Computed values

Formula  Space group  Case  Functional  Remark  Result
Ba3Al2P4  Pnma, #62  -  r²SCAN+rVV10 and r²SCAN  -  mean polar LO phonon energy 29 meV
PdCrGeO6  P42nm, #102  -  r²SCAN and PBEsol+U  -  effective e33 along the optimum direction 0.21 C/m²; maximum d33 over all directions 0.6 pC/N; largest shear piezoelectric modulus d 0.9 pC/N; hydrostatic charge coefficient dh (absolute value) 0.1 pC/N; longitudinal piezoelectric g constant maximised over direction 3.1 mV m/N; maximum piezoelectric coupling k² for the thickness mode 0.0 %
CsC4O3N2H4I  P-1, #2  -  r²SCAN  -  vibrational free energy F_vib at T = 50 K 167 meV atom⁻¹; vibrational free energy F_vib at T = 100 K 163 meV atom⁻¹; vibrational free energy F_vib at T = 200 K 152 meV atom⁻¹; vibrational free energy F_vib at T = 298 K 135 meV atom⁻¹; vibrational free energy F_vib at T = 600 K 60 meV atom⁻¹; vibrational free energy F_vib at T = 1000 K -80 meV atom⁻¹
Y2MoO3(SeO3)3  P-1  -  r²SCAN  -  highest infrared-active longitudinal optical mode frequency 963 cm⁻¹
NaSi  C2/c, #15  -  r²SCAN  -  mean force-constant self-term for Na 28 N/m; mean force-constant self-term for Si 131 N/m
MgTiIrGa  F-43m, #216  free holes  r²SCAN with spin–orbit coupling  The undoped crystal's own electrons and holes change the coefficient by 10 μV/K or more up to 10¹⁸ per cm³ at 900 K, and the second set's often at heavier doping and lower temperature too. Those values hang on the gap, and on giving electrons and holes the same relaxation time. HSE06 gives these bands a gap of 1.49 eV  Seebeck coefficient at 900 K and a carrier concentration of 1e+18 cm⁻³ 534 μV/K; Seebeck coefficient at 900 K and a carrier concentration of 1e+19 cm⁻³ 606 μV/K; Seebeck coefficient at 900 K and a carrier concentration of 1e+20 cm⁻³ 417 μV/K; Seebeck coefficient at 900 K and a carrier concentration of 1e+21 cm⁻³ 235 μV/K
alpha-Ca2P2O7  -  electrons in the conduction band  HSE06 with spin–orbit coupling  -  Seebeck coefficient at 900 K and a carrier concentration of 1e+18 cm⁻³ -548 μV/K; Seebeck coefficient at 900 K and a carrier concentration of 1e+19 cm⁻³ -352 μV/K; Seebeck coefficient at 900 K and a carrier concentration of 1e+20 cm⁻³ -166 μV/K
HfTiN2  R-3m, #166  -  PBEsol with spin–orbit coupling  -  superconducting gap Δ 1.2 meV; relative variation of the superconducting energy gap Δ 47 %; London penetration depth λL 35 nm; ξ 76 nm; phonon-enhanced Sommerfeld coefficient 6.1 mJ/(K² mol of formula units); spin-summed Fermi-level DOS 0.38 per eV per atom